DFT results

Compound	Space group	Method	Result
Tl2Cr3Se6	C2/m, no. 12	r2SCAN	magnetic polarization J 0.36 T; spin polarization at the Fermi level 68 %
Ca2CeNbO6	Pc, no. 7	r2SCAN+U	magnetic polarization J 0.086 T
Ti6GeTe2	P-62m, no. 189	r2SCAN	magnetic polarization J 0.17 T; spin polarization at the Fermi level 54 %
Ni3Co3Te2O16	Cm, no. 8	r2SCAN+U	magnetic polarization J 0.047 T; spin polarization at the Fermi level 100 %
Sr3Al2HfO9	P-3m1, no. 164	r2SCAN	magnetic polarization J 0.13 T; spin polarization at the Fermi level -88 %
Ra2CuCl6	P21/c	r2SCAN+U+rVV10	magnetic polarization J 0.045 T
FeAu2F8	P21/c, no. 14	r2SCAN+U	magnetic polarization J 0.30 T; spin polarization at the Fermi level -100 %
Tl3Cu2NiBr9	P-3m1, no. 164	r2SCAN+U+rVV10	magnetic polarization J 0.001 T; spin polarization at the Fermi level 43 %
Sc6Fe2Cu	Immm	r2SCAN	magnetic polarization J 0.085 T; spin polarization at the Fermi level -14 %
Cs2CrAs2	Ibam, no. 72	r2SCAN+rVV10	magnetic polarization J 0.13 T; spin polarization at the Fermi level 100 %
Sr4Ru4O11	Pm, no. 6	r2SCAN	magnetic polarization J 0.39 T; spin polarization at the Fermi level -95 %
KCo(CO3)(PO4)	P-1, no. 2	r2SCAN+U	magnetic polarization J 0.087 T
MgInVCl6	C2, no. 5	r2SCAN+U+rVV10	magnetic polarization J 0.099 T
Tl2VI4Cl2	C2/m, no. 12	r2SCAN+U+rVV10	magnetic polarization J 0.040 T
Ba4RhTi3O12	P3m1	r2SCAN	magnetic polarization J 0.044 T; spin polarization at the Fermi level -99 %
NbVMoO6	C2/c	r2SCAN+U	magnetic polarization J 0.47 T
MnGaAm2O6	P21/c, no. 14	r2SCAN+U	magnetic polarization J 0.79 T
Sr4Cu6F19	I23, no. 197	r2SCAN+U	magnetic polarization J 0.16 T; spin polarization at the Fermi level -100 %
Ti3Fe8Al	P3m1, no. 156	r2SCAN	magnetic polarization J 1.05 T; spin polarization at the Fermi level -2 %
V5Mn4Ir	P4/mmm	r2SCAN	magnetic polarization J 0.006 T; spin polarization at the Fermi level 1 %
tantalum(IV) telluride	P-6m2, no. 187	r2SCAN+rVV10	magnetic polarization J 0.10 T; spin polarization at the Fermi level -17 %
CaRhAsO6	P-31c	r2SCAN	magnetic polarization J 0.21 T; spin polarization at the Fermi level -100 %
Cs2Co(SO4)2·6H2O	P21/c	r2SCAN+U	magnetic polarization J 0.097 T
cerium diantimonide	Cmce, no. 64	r2SCAN+rVV10	magnetic polarization J 0.11 T; spin polarization at the Fermi level 66 %